Calculated properties

Within DFT (r2SCAN), Sr2InTaO6 [I4/m] is found to have a gap slope with pressure of 49.1 meV/GPa, a calculated gap slope with log volume of -7.78 eV, a calculated least direct gap slope with log volume of -7.77 eV and a hydrostatic bulk modulus of 159 GPa. Cu₂AuSn [Ama2] was studied in DFT (r2SCAN), where its field gradient Vzz (Sn) equals 6.95 ×10²¹ V/m² and its field gradient's asymmetry (Sn) equals 0.12. Within DFT (r2SCAN), MgTa₂(P₂O₇)₃ [P2₁/c] is found to have an electron mass (along b) of 3.5 m_e, an electron mass (at 12° from the normal to the ab plane) of 8.2 m_e and an electron mass (at 12° from a) of 32 m_e. Within DFT (r2SCAN), Ca₂Ni₅Ga₄ [Fmmm] is found to have a quadrupole coupling size (Ga) of 37.5 MHz and a highest NQR line (Ga) of 19.5 MHz. Within DFT (r2SCAN), Mg₁₄ZnSi [Amm2] is found to have a mean Bader basin volume (Mg) of 13.9 Å³, a mean Bader basin volume (Zn) of 43.7 Å³ and a mean Bader basin volume (Si) of 46.1 Å³. Within DFT (r2SCAN), Ta₂VIr [Fm-3m] is found to have a reflectance (450 nm) of 62 %, a reflectance (550 nm) of 63 %, a reflectance (633 nm) of 66 % and a reflectance (650 nm) of 66 %. Within r2SCAN+SOC, GaAsO3 [Pcca] is found to have a valence spin splitting of 0.00 meV, a valence spin splitting coefficient α of 0.00 eV Å, a conduction spin splitting of 0.00 meV and a conduction spin splitting coefficient α of 0.00 eV Å. Within r2SCAN shifted to the HSE06 gap, LiAgTe [F-43m] is found to have a direct absorption at 589 nm of 4.7 per μm and an efficiency of an ideal solar cell 0.5 μm thick by direct absorption of 28.5 %. Within DFT (r2SCAN), Ca₄Ga₂Si₅ [P2/m] is found to have a nearest neighbours (Ga–Ga) of 2.36 Å, a nearest neighbours (Si–Si) of 2.36 Å, a nearest neighbours (Ga–Si) of 2.39 Å and a nearest neighbours (Ca–Si) of 3.01 Å. Within DFT (r2SCAN), C₆H₆N₉Na₃O₃ (sodium tricyanomelaminate trihydrate) [P-62c] is found to have a r2SCAN gap without the coupling of 4.22 eV. La₂Pd₂Ag₃ [C2/m] was studied in DFT (r2SCAN), where its colour CIELAB (L*) equals 74, its colour CIELAB (a*) equals 2, its colour CIELAB (b*) equals 6 and its colour CIELAB (C*) equals 7. BaNi₂Ga₂ [P2₁/c] was studied in DFT (r2SCAN), where its nearest neighbours (Ni–Ga) equals 2.33 Å and its nearest neighbours (Ba–Ni) equals 3.11 Å.